Bi2TeO6 (P21/c) by r²SCAN => density of states effective mass for electrons 3.5 m_e, conduction-band effective DOS at 300 K 1.7e+20 cm⁻³, energy separation to the next conduction band 0.00 eV, hole eff. mass 8.3 m_e, m$_{h}$* (DOS) 12 m_e, valence-band effective DOS at 300 K 1e+21 cm⁻³
F6 K1 Li1 Se1 (P312) by r²SCAN => density of states effective mass for electrons 1.8 m_e, conduction-band effective DOS at 300 K 6.3e+19 cm⁻³, energy separation to the next conduction band 0.61 eV, hole eff. mass 22 m_e, m$_{h}$* (DOS) 28 m_e, valence-band effective DOS at 300 K 3.6e+21 cm⁻³
C6 Co1 K3 N6 (P2$_{1}$/c) by r²SCAN => density of states effective mass for electrons 20 m_e, conduction-band effective DOS at 300 K 2.3e+21 cm⁻³, energy separation to the next conduction band 0.00 eV, hole eff. mass 14 m_e, m$_{h}$* (DOS) 14 m_e, valence-band effective DOS at 300 K 1.3e+21 cm⁻³
Cs$_{5}$NpS$_{6}$ (cesium neptunium sulfide) (C2/m) by r²SCAN+rVV10 => density of states effective mass for electrons 29 m_e, conduction-band effective DOS at 300 K 3.9e+21 cm⁻³, energy separation to the next conduction band 0.39 eV, hole eff. mass 4.2 m_e, m$_{h}$* (DOS) 8.7 m_e, valence-band effective DOS at 300 K 6.4e+20 cm⁻³
LiTlSrCl$_{4}$ (lithium thallium strontium chloride) (P2$_{1}$/m) by r²SCAN+rVV10 => density of states effective mass for electrons 1.8 m_e, conduction-band effective DOS at 300 K 6e+19 cm⁻³, energy separation to the next conduction band 0.00 eV, hole eff. mass 1.7 m_e, m$_{h}$* (DOS) 2.7 m_e, valence-band effective DOS at 300 K 1.1e+20 cm⁻³
C$_{12}$H$_{11}$CdN$_{5}$O$_{6}$ (P-1) by r²SCAN+rVV10 => density of states effective mass for electrons 14 m_e, conduction-band effective DOS at 300 K 1.3e+21 cm⁻³, energy separation to the next conduction band 0.00 eV, m$_{h}$* (DOS) 19 m_e, valence-band effective DOS at 300 K 2.1e+21 cm⁻³, energy separation ΔE to the next valence band 0.02 eV
cubic Rb$_{2}$Te by r²SCAN+rVV10 => density of states effective mass for electrons 0.31 m_e, conduction-band effective DOS at 300 K 4.4e+18 cm⁻³, energy separation to the next conduction band 2.44 eV, hole eff. mass 8.6 m_e, m$_{h}$* (DOS) 21 m_e, valence-band effective DOS at 300 K 2.5e+21 cm⁻³
C11H8O3 (P-1) by r²SCAN+rVV10 => density of states effective mass for electrons 5.3 m_e, conduction-band effective DOS at 300 K 3.1e+20 cm⁻³, energy separation to the next conduction band 0.03 eV, hole eff. mass 36 m_e, m$_{h}$* (DOS) 18 m_e, valence-band effective DOS at 300 K 1.9e+21 cm⁻³
Na6Be2O5 (P42/mnm) by r²SCAN => density of states effective mass for electrons 0.44 m_e, conduction-band effective DOS at 300 K 7.4e+18 cm⁻³, energy separation to the next conduction band 1.04 eV, hole eff. mass 4.0 m_e, m$_{h}$* (DOS) 19 m_e, valence-band effective DOS at 300 K 2.1e+21 cm⁻³
Bi$_{14}$PdBr$_{16}$ (bismuth palladium bromide) (P-1) by r²SCAN+rVV10 => density of states effective mass for electrons 4.5 m_e, conduction-band effective DOS at 300 K 2.4e+20 cm⁻³, energy separation to the next conduction band 0.00 eV, hole eff. mass 1.7 m_e, m$_{h}$* (DOS) 2.9 m_e, valence-band effective DOS at 300 K 1.2e+20 cm⁻³
ordered Cs$_{0.5}$Na$_{0.5}$Ge (P2$_{1}$/c) by r²SCAN => density of states effective mass for electrons 0.83 m_e, conduction-band effective DOS at 300 K 1.9e+19 cm⁻³, energy separation to the next conduction band 0.10 eV, hole eff. mass 1.6 m_e, m$_{h}$* (DOS) 2.2 m_e, valence-band effective DOS at 300 K 8.3e+19 cm⁻³
RbNaOsO$_{4}$ (rubidium sodium osmium oxide) (I-4) by r²SCAN => density of states effective mass for electrons 3.6 m_e, conduction-band effective DOS at 300 K 1.7e+20 cm⁻³, energy separation to the next conduction band 0.50 eV, hole eff. mass 25 m_e, m$_{h}$* (DOS) 28 m_e, valence-band effective DOS at 300 K 3.7e+21 cm⁻³
Li$_{2}$Tl$_{2}$NpSe$_{4}$ (lithium thallium neptunium selenide) (C2/m) by r²SCAN+rVV10 => density of states effective mass for electrons 9.3 m_e, conduction-band effective DOS at 300 K 7.1e+20 cm⁻³, energy separation to the next conduction band of the same spin 0.01 eV, hole eff. mass 0.94 m_e, m$_{h}$* (DOS) 0.86 m_e, valence-band effective DOS at 300 K 2e+19 cm⁻³
F1 O3 Re1 (P2/c) by r²SCAN+rVV10 => density of states effective mass for electrons 4.4 m_e, conduction-band effective DOS at 300 K 2.3e+20 cm⁻³, energy separation to the next conduction band 0.00 eV, hole eff. mass 13 m_e, m$_{h}$* (DOS) 16 m_e, valence-band effective DOS at 300 K 1.6e+21 cm⁻³
Cr1 Eu1 Ge1 O5 (Pbam) by r²SCAN+U => density of states effective mass for electrons 28 m_e, conduction-band effective DOS at 300 K 3.7e+21 cm⁻³, energy separation to the next conduction band of the same spin 0.00 eV, hole eff. mass 11 m_e, m$_{h}$* (DOS) 12 m_e, valence-band effective DOS at 300 K 1e+21 cm⁻³
Na2VCl6 (P21/c) by r²SCAN+U => density of states effective mass for electrons 4.8 m_e, conduction-band effective DOS at 300 K 2.6e+20 cm⁻³, energy separation to the next conduction band of the same spin 0.00 eV, opposite-spin CB edge relative to the overall CB minimum 0.81 eV, hole eff. mass 7.9 m_e, m$_{h}$* (DOS) 7.5 m_e
C2 In1 Li1 O6 (R-3) by r²SCAN => density of states effective mass for electrons 1.4 m_e, conduction-band effective DOS at 300 K 4e+19 cm⁻³, energy separation to the next conduction band 1.74 eV, hole eff. mass 3.2 m_e, m$_{h}$* (DOS) 16 m_e, valence-band effective DOS at 300 K 1.6e+21 cm⁻³
CsPd$_{2}$Te$_{3}$ (cesium palladium telluride) (P-3m1) by r²SCAN+rVV10 => density of states effective mass for electrons 2.1 m_e, conduction-band effective DOS at 300 K 7.7e+19 cm⁻³, energy separation to the next conduction band 0.28 eV, hole eff. mass 0.67 m_e, m$_{h}$* (DOS) 0.95 m_e, valence-band effective DOS at 300 K 2.3e+19 cm⁻³
CrF$_{4}$ (chromium fluoride) (C2/c) by r²SCAN+U+rVV10 => density of states effective mass for electrons 19 m_e, conduction-band effective DOS at 300 K 2.1e+21 cm⁻³, energy separation to the next conduction band of the same spin 0.02 eV, hole eff. mass 38 m_e, m$_{h}$* (DOS) 24 m_e, valence-band effective DOS at 300 K 2.9e+21 cm⁻³
Br6 In1 Li2 Sb1 (R-3) by r²SCAN+rVV10 => density of states effective mass for electrons 1.6 m_e, conduction-band effective DOS at 300 K 5e+19 cm⁻³, energy separation to the next conduction band 0.27 eV, hole eff. mass 0.45 m_e, m$_{h}$* (DOS) 0.43 m_e, valence-band effective DOS at 300 K 7.1e+18 cm⁻³
H1 N1 Th1 (F-43m) by r²SCAN => density of states effective mass for electrons 2.3 m_e, conduction-band effective DOS at 300 K 8.9e+19 cm⁻³, energy separation to the next conduction band 1.62 eV, hole eff. mass 0.74 m_e, m$_{h}$* (DOS) 3.4 m_e, valence-band effective DOS at 300 K 1.6e+20 cm⁻³
CsCd$_{2}$Cl$_{5}$ (cesium cadmium chloride) (Cmcm) by r²SCAN+rVV10 => density of states effective mass for electrons 0.47 m_e, conduction-band effective DOS at 300 K 8.1e+18 cm⁻³, energy separation to the next conduction band 0.60 eV, hole eff. mass 1.5 m_e, m$_{h}$* (DOS) 3.6 m_e, valence-band effective DOS at 300 K 1.7e+20 cm⁻³
Tb2SiO4Se (Pbcm) by r²SCAN => density of states effective mass for electrons 2.9 m_e, conduction-band effective DOS at 300 K 1.2e+20 cm⁻³, energy separation to the next conduction band 0.03 eV, hole eff. mass 0.96 m_e, m$_{h}$* (DOS) 5.0 m_e, valence-band effective DOS at 300 K 2.8e+20 cm⁻³
Ag1 Bi2 S6 Sb1 (R3) by r²SCAN+rVV10 => density of states effective mass for electrons 2.7 m_e, conduction-band effective DOS at 300 K 1.1e+20 cm⁻³, energy separation to the next conduction band 1.27 eV, hole eff. mass 1.0 m_e, m$_{h}$* (DOS) 4.0 m_e, valence-band effective DOS at 300 K 2e+20 cm⁻³
Na2 Pd1 S1 Se1 (Cmc2$_{1}$) by r²SCAN => density of states effective mass for electrons 2.0 m_e, conduction-band effective DOS at 300 K 7.1e+19 cm⁻³, energy separation to the next conduction band 0.25 eV, hole eff. mass 2.0 m_e, m$_{h}$* (DOS) 2.2 m_e, valence-band effective DOS at 300 K 8.2e+19 cm⁻³
rutile-type ZnF$_{2}$ by r²SCAN => density of states effective mass for electrons 0.45 m_e, conduction-band effective DOS at 300 K 7.6e+18 cm⁻³, hole eff. mass 2.8 m_e, m$_{h}$* (DOS) 4.7 m_e, valence-band effective DOS at 300 K 2.6e+20 cm⁻³, energy separation ΔE to the next valence band 0.00 eV
C$_{4}$H$_{9}$B$_{5}$La$_{2}$O$_{15}$ (Cc) by r²SCAN+rVV10 => density of states effective mass for electrons 15 m_e, conduction-band effective DOS at 300 K 1.5e+21 cm⁻³, energy separation to the next conduction band 0.00 eV, hole eff. mass 15 m_e, m$_{h}$* (DOS) 8.5 m_e, valence-band effective DOS at 300 K 6.2e+20 cm⁻³
Ge1 K2 Np1 Se4 (P2/m) by r²SCAN+rVV10 => density of states effective mass for electrons 13 m_e, conduction-band effective DOS at 300 K 1.2e+21 cm⁻³, energy separation to the next conduction band of the same spin 0.00 eV, hole eff. mass 1.0 m_e, m$_{h}$* (DOS) 3.0 m_e, valence-band effective DOS at 300 K 1.3e+20 cm⁻³
C$_{13}$H$_{19}$NO$_{2}$ (P-1) by r²SCAN+rVV10 => density of states effective mass for electrons 9.3 m_e, conduction-band effective DOS at 300 K 7.1e+20 cm⁻³, energy separation to the next conduction band 0.01 eV, hole eff. mass 20 m_e, m$_{h}$* (DOS) 10 m_e, valence-band effective DOS at 300 K 8.3e+20 cm⁻³
La1 O6 Sb1 Ti1 (P-31c) by r²SCAN => density of states effective mass for electrons 3.7 m_e, conduction-band effective DOS at 300 K 1.8e+20 cm⁻³, energy separation to the next conduction band 0.00 eV, hole eff. mass 9.5 m_e, m$_{h}$* (DOS) 19 m_e, valence-band effective DOS at 300 K 2.1e+21 cm⁻³
KGaP4O12 (C2/m) by r²SCAN => density of states effective mass for electrons 0.60 m_e, conduction-band effective DOS at 300 K 1.2e+19 cm⁻³, energy separation to the next conduction band 0.88 eV, hole eff. mass 10 m_e, m$_{h}$* (DOS) 6.8 m_e, valence-band effective DOS at 300 K 4.5e+20 cm⁻³
ScAm$_{2}$TaO$_{7}$ (scandium americium tantalum oxide) (Imma) by r²SCAN => density of states effective mass for electrons 7.6 m_e, conduction-band effective DOS at 300 K 5.2e+20 cm⁻³, energy separation to the next conduction band of the same spin 0.01 eV, opposite-spin CB edge relative to the overall CB minimum 1.61 eV, hole eff. mass 2.0 m_e, m$_{h}$* (DOS) 1.3 m_e